Crystal & Symmetry & System & Functional & Result & lab value \\
\hline
GeZnO$_{2}$ & P4mm & - & rev-vdW-DF2 & lowest q = 0 optical phonon frequency ν$_{opt}$ (minus sign if imaginary) 56.20 cm-1 & - \\
WMoS$_{3}$Te & P3m1 & -3% (0001) biaxial strain & PBE+D3(BJ) & lowest q = 0 optical phonon frequency ν$_{opt}$ (minus sign if imaginary) 36.40 cm-1 & - \\
Cu$_{3}$In$_{2}$AlO$_{6}$ & C2/m & - & SevenNet-0 (machine-learned potential) & lowest q = 0 optical phonon frequency ν$_{opt}$ (minus sign if imaginary) 69.23 cm-1 & - \\
Ca$_{2}$AlTaO$_{6}$ & P4/mmm & - & SevenNet-l3i5+D3(BJ) (machine-learned potential) & lowest q = 0 optical phonon frequency ν$_{opt}$ (minus sign if imaginary) -64.90 cm-1 & - \\
Sr$_{2}$ZrPbO$_{6}$ & Amm2 & - & MACE-MPA-0 (machine-learned potential) & lowest q = 0 optical phonon frequency ν$_{opt}$ (minus sign if imaginary) -31.11 cm-1 & - \\
rutile-type ZrO2 & P42/mnm & - & PBEsol & lowest q = 0 optical phonon frequency ν$_{opt}$ (minus sign if imaginary) 114.6 cm-1; ε$_{∞}$ (isotropic average) 5.149; static refractive index n(0) averaged over directions 2.269; n$_{e}$ − n$_{o}$ 0.140 & ZrO2 (baddeleyite, P21/c): size of the birefringence 0.07 (single crystal, at 589 nm); ZrO2 (phase not stated): electronic permittivity 4.8 (from refractive index squared), refractive index 2.2 (at 633 nm) \\
VGeGa & Fdd2 & - & SevenNet-l3i5 (machine-learned potential) & lowest q = 0 optical phonon frequency ν$_{opt}$ (minus sign if imaginary) 85.77 cm-1 & - \\
4H-silicon carbide & P6$_{3}$mc & +1.5% (0001) biaxial strain & PBE & lowest q = 0 optical phonon frequency ν$_{opt}$ (minus sign if imaginary) 190.8 cm-1 & - \\